Simulation summary

compound	symmetry	system	theory	remark	result
free-standing (101) slab of monoclinic (P21/c) ZrO2 with 5 cation layers	-	bare	PBEsol on r²SCAN+rVV10 geometries	not checked against measurements	surface energy (mean of both faces) 1.60 J/m²; energy relative to the bulk monoclinic (P21/c) phase 828.8 meV per cation; magnitude of the difference between its faces' vacuum levels 0.00 eV
Cu + Pt system (two neutral atoms in free space)	-	lowest electronic state found, head-on collision, by centre-of-mass energy	scalar-relativistic CCSD(T)	not checked against measurements; lacks spin-orbit coupling, which matters here; less sure, as one determinant describes the pair poorly	distance of closest approach (at 30 eV) 1.353 Å
a-In–Ga–Zn–O with cation ratio In:Ga:Zn = 1:1:4	-	Zn atom (bonded to 4 O; 3.73 Å from the defect) (the higher in coupling of 2 such) at an O vacancy holding one H (charge +1; as H on metal; the missing O was bonded to 4 Zn; nearest metals Zn at 2.0 Å, Zn at 2.0 Å, Zn at 2.0 Å, Zn at 3.0 Å and Zn at 3.4 Å)	HSE06 on r²SCAN geometries	such values missed their lab check; a learned potential made the glass	quadrupole coupling C_Q of ⁶⁷Zn 17.3 MHz
Si(111):H (1 H per top Si)	-	etch step (*Si)GeHCl2 + HF(g) → *SiH + GeHCl2F(g) (HF breaking the last Ge-Si back bond), 1.15 nm² cell	HSE06-D3(BJ)//r²SCAN+rVV10	not checked against measurements	adsorption energy before reaction (negative if bound) -0.25 eV; reaction energy (from the separated reactants to the separated products) 0.36 eV; reaction energy (from the separated reactants to the adsorbed products, before desorption) 0.03 eV; desorption energy of the gaseous product 0.33 eV
reaction MoCp2* + O* → Mo(Cp)* + cyclo[CH(O)CHCHCHCH]* on Mo(110)	-	-	r²SCAN+rVV10//rev-vdW-DF2	the same calculation in rev-vdW-DF2 missed its lab check; only an estimate, as no saddle converged	activation barrier from the separately adsorbed reactants 2.18 eV
single Ni atom on freestanding monolayer h-BN with a divacancy	-	-	rev-vdW-DF2 on r²SCAN+rVV10 geometries	the same calculation in r2SCAN+rVV10 missed its lab check	binding energy (at its deepest site, against the free atom, positive if bound) 7.26 eV; energy relative to the free atom (at the transition state for passing through) -6.99 eV; energy relative to an adatom on the pristine sheet (at its deepest site) -6.15 eV; energy relative to an adatom on the pristine sheet (at the transition state for passing through) -5.88 eV
Re2Al	I4/mmm	randomly placed Re atoms on Al sites, 6.2 per 100 lattice sites, or 19% of the Al sites	LDA on PBEsol geometries	-	density of states at the Fermi level 0.45 states/(eV atom)
layered hexagonal GaN alloyed with Zn and Si (25% and 25% of the cation sublattice, respectively), flat layers imposed	-	stress-free, one quasi-random Ga24Zn12Si12N48 cell	r²SCAN+rVV10	-	effective coordination number of Ga 3.6; mean bond length of Ga 1.933 Å; effective coordination number of Zn 3.7; mean bond length of Zn 2.016 Å; effective coordination number of Si 3.7; mean bond length of Si 1.780 Å
a 4-layer stack of WS2 in AbA BcB AbA BaB stacking	-	sites lettered from the bottom, anions in capitals	optB86b-vdW	not checked against measurements	lattice constant (fixed at the lone layer's) 3.168 Å; interlayer binding energy (per interface) 25.16 meV/Å²; electrostatic potential step (vacuum above minus below) 0.2 mV; out-of-plane 2D polarization (positive upward) 0.002 pC/m
OH adlayer on the Co/Si-terminated CoSi(100) surface	-	1.17 nm² cell	RPBE//rev-vdW-DF2	not checked against measurements; the surface itself rearranges	mean formation energy per adsorbate (6.8 per nm², against H2O(g) and H2(g)) -0.33 eV; mean formation energy per adsorbate (8.5 per nm², against H2O(g) and H2(g)) -0.25 eV; mean formation energy per adsorbate (13.7 per nm², against H2O(g) and H2(g)) 0.02 eV
gas-phase dissociation MoO2Cl2(OH2)⁻ (in loosely held pieces) → MoOCl2(OH2)⁻ (as loosely held pieces) + O	-	-	ωB97M-V//ωB97X-D3(BJ)	not checked against measurements	dissociation energy at 0 K 6.36 eV
rock-salt AgF	-	r2SCAN structure	r²SCAN+SOC	its Fermi surface is small, so slight doping could change this greatly; it has a gap, or nearly one, in some functional, so may be no metal; the lattice has imaginary phonons at 295 K in one or more functionals	product ρλ of resistivity and mean free path (constant mean free path) 393 ×10⁻¹⁶ Ω m²
amorphous SiO2 surface bearing 4.1 OH groups per nm²	-	tricarbonyl(trimethylenemethane)ruthenium adsorbed on a full inhibitor layer of CF3COOH (bound by CF3COOH + OH* → C2O2F3* + H2O; 3.4 per nm²), less one molecule per cell,, 1.45 nm² cell, gas at 10 Pa	transition-state theory on r²SCAN+rVV10	not checked against measurements; one patch of a glass that a learned potential made; the slab has a lower form; with estimated vibrations	log10 of the equilibrium fractional coverage by the intact molecule, ignoring reactions (250 °C) -8.2
B substituting for one Rh atom in the first layer of the Rh(111) surface	-	B relaxes off the site	RPBE on rescaled rev-vdW-DF2 geometries	the same calculation in rev-vdW-DF2 missed its lab check on pure metals	substitution energy (B taken from gaseous BH3 minus 3/2 H2, Rh returned to solid Rh) -0.44 eV; segregation energy (from the like site 4.3 Å deep, negative if this site is favored) -0.75 eV
a single Mo adatom on one layer of pseudomorphic Cu on Ru(0001)	-	-	r²SCAN+rVV10	this method missed its lab check on metal adatoms; the adatom is metastable, as it's lower once it enters or rearranges the surface; it's partly embedded in the top layer; the added element's arrangement is assumed	adsorption energy from the free atom (negative if bound) -3.163 eV
Gd-doped wurtzite AlN with Gd on 8.33% of cation sites	-	stress-free, one quasi-random Al44Gd4N48 cell	GGA-PBEsol	not checked against measurements	lattice constant a 3.176 Å; lattice constant c 5.040 Å